Task: estimate the GGA-PBEsol result for ordered PdSi₀.₇₅Ge₀.₂₅ (space group Pm).
Answer: formation enthalpy -0.59 eV atom⁻¹

Task: estimate the PBE+D3(BJ) result for a freestanding sheet of GaInSSe (space group P3m1) (layer count 1).
Answer: formation enthalpy -0.48 eV atom⁻¹

Q: What does r²SCAN give for Mn₂YGeC (space group Cmcm) (remark: doubtful: it includes the strain energy of another functional's geometry)?
A: The formation enthalpy is -0.44 eV atom⁻¹.

Task: estimate the PET-MAD-S 1.6 (machine-learned potential) result for L12 AgPt3 (space group Pm-3m).
Answer: formation enthalpy 0.01 eV atom⁻¹

Task: estimate the r²SCAN result for NaCl-type barium monosulfide.
Answer: formation enthalpy -2.43 eV atom⁻¹
Measurements on it find a formation enthalpy of -465 kJ/mol (293 K).

Q: What does GGA-PBEsol give for MgAg₂GeS₄ (space group Ama2)?
A: The formation enthalpy is -0.53 eV atom⁻¹.

Q: What does PET-MAD-S 1.6 (machine-learned potential) give for ordered W₀.₅Mo₁.₅N (space group Imm2)?
A: The formation enthalpy is -0.29 eV atom⁻¹.

Q: What does GGA-PBEsol give for TaC (space group F-43m)?
A: The formation enthalpy is -0.06 eV atom⁻¹.
Measurements on TaC (Fm-3m) find a formation enthalpy of -144.1 kJ/mol (298 K).

Q: What does PET-MAD-S 1.6 (machine-learned potential) give for NbTiC₂ (space group R-3m)?
A: The formation enthalpy is -0.90 eV atom⁻¹.

Task: estimate the PET-OMat-S+D3(BJ) (machine-learned potential) result for cubic perovskite caesium lead chloride.
Answer: formation enthalpy -1.78 eV atom⁻¹

Q: What does PET-OMAD-S (machine-learned potential) give for Pb₂SnSiGe₄ (space group I-4)?
A: The formation enthalpy is 0.17 eV atom⁻¹.

Q: What does GGA-PBEsol give for ordered Sn₀.₇₅Ge₀.₂₅O₂ (space group P2/m)?
A: The formation enthalpy is -1.75 eV atom⁻¹.

Q: What does PET-OMat-S (machine-learned potential) give for a freestanding sheet of 1T-tantalum disulphide (layer count 1) (remark: doubtful: it includes the strain energy of another functional's geometry)?
A: The formation enthalpy is -1.04 eV atom⁻¹.

Task: estimate the optB88-vdW result for a freestanding sheet of Bi₂SSeTe (space group R3m) (layer count 1) (remark: doubtful: it includes the strain energy of another functional's geometry).
Answer: formation enthalpy -0.35 eV atom⁻¹

Task: estimate the GGA-PBE result for Nb₂Zr₂Sr₃O₁₂ (space group R-3m) (remark: doubtful: it includes the strain energy of another functional's geometry).
Answer: formation enthalpy -3.01 eV atom⁻¹

Task: estimate the GGA-PBEsol result for LaB₂O₄Br (space group P-1).
Answer: formation enthalpy -2.74 eV atom⁻¹